Computed values

## reaction Ru(Me-amd)2(CO)2* + O* → Ru(Me-amd)2(CO)* + CO2* on Ru(0001) precovered with 5.0 O per nm², 1.59 nm² cell, Me-amd: N,N'-dimethylacetamidinate
harmonic transition-state theory on optB88-vdW//rev-vdW-DF2 results
remark: the same calculation in rev-vdW-DF2 missed its lab check on clean surfaces' barriers; the barrier may be far too high, as the path may not begin at the reactant's lowest pose; a lower path, on which other bonds change too, may exist; the barrier may be too low, as DFT didn't follow the whole path; DFT didn't follow the whole path; may be too fast, as any rise to the separated fragments isn't counted
log10 of the forward rate constant in s⁻¹ at 200 °C, per site at unit coverages: -13.2
log10 of the forward rate constant in s⁻¹ at 300 °C, per site at unit coverages: -8.3
log10 of the forward rate constant in s⁻¹ at 400 °C, per site at unit coverages: -4.8

## the reaction SiH2I2* → SiHI2* + H* on Si-terminated IrSi(011) (axes b < a < c) precovered with 5.1 F per nm², 1.57 nm² cell
harmonic transition-state theory on rev-vdW-DF2 results
remark: this method missed its lab check on clean surfaces' barriers; it may split as it lands; the saddle is mainly another motion than the bond's breaking
lg(k_fwd/s⁻¹) at 200 °C: 11.5
lg(k_fwd/s⁻¹) at 300 °C: 11.6
lg(k_fwd/s⁻¹) at 400 °C: 11.7

## reaction Ir(C2H4)2(acac)* + O* → Ir(C2H4)2* + CH3C(O)2CHC(CH3)O* on Ir(100), acac: acetylacetonate
harmonic transition-state theory on RPBE//rev-vdW-DF2 results
remark: the path may rise further; only an estimate, as no saddle converged
log10 of the forward rate constant in s⁻¹ at 200 °C, per site at unit coverages: 2.2
log10 of the forward rate constant in s⁻¹ at 300 °C, per site at unit coverages: 4.2
log10 of the forward rate constant in s⁻¹ at 400 °C, per site at unit coverages: 5.6

## loss of one H atom from adsorbed CH₃CH₂OH to the Rh(111) surface, leaving CH₂CH₂OH* and H*, at a CH₂CHCH₂ precoverage of 3.0 per nm², surface cell area 1.01 nm²
harmonic transition-state theory on rev-vdW-DF2 results
remark: this method missed its lab check on clean surfaces' barriers
lg(k_fwd/s⁻¹) at 200 °C: 3.3
lg(k_fwd/s⁻¹) at 300 °C: 4.7
lg(k_fwd/s⁻¹) at 400 °C: 5.7
log10 of the reverse rate constant in s⁻¹ at 300 °C, per site at unit coverages: 6.9

## Al(N(CH₃)₂)3Br* ⟶ Al(N(CH₃)₂)3* + Br* over Al-terminated D023-ZrAl₃(110)
harmonic transition-state theory on optB88-vdW//rev-vdW-DF2 results
remark: the same calculation in rev-vdW-DF2 missed its lab check on barriers
lg(k_fwd/s⁻¹) at 200 °C: 7.1
lg(k_fwd/s⁻¹) at 300 °C: 8.3
lg(k_fwd/s⁻¹) at 400 °C: 9.1
log10 of the reverse rate constant in s⁻¹ at 300 °C, per site at unit coverages: 2.8

## the reaction Si3H8* → SiH3SiH2* + SiH3* on Si-terminated tetragonal MoSi2(112) precovered with 5.6 I per nm², 1.24 nm² cell
harmonic transition-state theory on r²SCAN+rVV10//rev-vdW-DF2 results
remark: the same calculation in rev-vdW-DF2 missed its lab check on clean surfaces' barriers; the surface itself rearranges; the barrier may be far too high, as the path may not begin at the reactant's lowest pose; the layer rearranges into a higher form than its reference, and a lower one may exist; the search may have missed a lower arrangement of the layer; only an estimate, as no saddle converged
lg(k_fwd/s⁻¹) at 200 °C: -17.8
lg(k_fwd/s⁻¹) at 300 °C: -12.9
lg(k_fwd/s⁻¹) at 400 °C: -9.4

## reaction Cu(hfac)2* → Cu(CF3C(O)CC(CF3)O)(hfac)* + H* on Al/Cu-terminated θ-CuAl2(101), hfac: hexafluoroacetylacetonate
harmonic transition-state theory on rev-vdW-DF2 results
remark: this method missed its lab check on barriers; a bond is so stretched that an adsorbate may be little more than its pieces; the surface itself rearranges; the barrier may be far too high, as the path may not begin at the reactant's lowest pose; it probably has a faster way to split
lg(k_fwd/s⁻¹) at 200 °C: -1.5
lg(k_fwd/s⁻¹) at 300 °C: 0.9
lg(k_fwd/s⁻¹) at 400 °C: 2.7

## the reaction CH3CC* → CH2CC* + H* on Hf/N-terminated HfN(100)
harmonic transition-state theory on optB88-vdW//rev-vdW-DF2 results
remark: the same calculation in rev-vdW-DF2 missed its lab check on barriers
lg(k_fwd/s⁻¹) at 200 °C: 2.2
lg(k_fwd/s⁻¹) at 300 °C: 4.0
lg(k_fwd/s⁻¹) at 400 °C: 5.2
log10 of the reverse rate constant in s⁻¹ at 300 °C, per site at unit coverages: 1.5